DFT results

Rb2PBr5, (100)-oriented slab, ~12 Å thick, indexed on the ordered crystal's axes, outermost Br replaced by I / HSE12s / computed smallest direct gap: 2.889 eV
Ca7In3O2 (Cmmm, #65), neutral In monovacancy (next to 10 Ca and 2 In), 24-atom supercell, referenced to the pure elements / MACE-MPA-0 (machine-learned potential) / defect formation energy: 1.96 eV
Ag2GaAl4 (R-3m, #166), Cd-on-Ag substitution, 1 out of 8 / GGA-PBEsol / average DOS within approximately ±0.4 eV of the Fermi level: 0.324 states/eV per atom
MnFe (P-3m1, #164) / GGA-PBEsol / density ρ: 9.055 g/cc / mean nearest-neighbour distance: 2.274 Å / a: 3.819 Å / c: 4.824 Å / mean separation ⟨d⟩ between iron and its 11 closest neighbors: 2.439 Å / mean separation ⟨d⟩ between manganese and its 11 closest neighbors: 2.438 Å
Zr6NiGa2 (P-62m), neutral Ga interstitial, 27-atom cell, from the pure elements / r2SCAN+rVV10 (remark: doubtful) / defect formation energy: 0.75 eV
ordered Hf0.6Zr0.4SSe (Cm, #8) / r2SCAN+D3(BJ) / directionally averaged hole effective mass (harmonic mean): 0.308 m_e
La6GaSb2 (P-62m, #189), (10-10) face, 7.4 Å thick layer / r²SCAN / work function φ: 2.63 eV
FrNa2AsS4 (I-42m, #121), (100) face, 7.2 Å thick layer / HSE / computed smallest direct gap: 3.413 eV